Compound  Case  Theory  Remark  Result
clean Ru(0001)  reaction MoCp2H2 → C10H11Mo* + H* (by C-H scission; MoCp2H2 = bis(cyclopentadienyl)dihydridomolybdenum), in-plane cell area 1.01 nm²  RPBE//r2SCAN+rVV10  not checked against measurements  reaction energy to the adsorbed products, relative to the separated reactants -0.91 eV
SiO* → O* + Si* on Si-precovered Mo(110) (16.9 Si atoms/nm²)  slab cell with a surface area of 1.12 nm²  rev-vdW-DF2  not checked against measurements; the surface itself rearranges; the layer rearranges into a higher form than its reference, and a lower one may exist  reaction energy relative to isolated adsorbed species, without coadsorbate interactions -0.18 eV